Computed values

cobalt aluminide (Pm-3m, No. 221) (in compression along [111], other stresses relaxed) was studied in RPBE, where its true compressive stress (at 0.8% compressive strain) equals 2.67 GPa, its true compressive stress (at 2% compressive strain) equals 7.04 GPa, its true compressive stress (at 4% compressive strain) equals 15.5 GPa, its true compressive stress (at 6% compressive strain) equals 25.5 GPa, its true compressive stress (at 8% compressive strain) equals 37.4 GPa and its true compressive stress (at 10% compressive strain) equals 51.4 GPa.